- isolated F⁰–Cd⁰ atom pair, lowest electronic state found, the interaction energy over the bare nuclei's repulsion: scalar-relativistic r²SCAN (remark: not checked against measurements) screening function of the repulsive pair potential at 1.8 Å -0.000690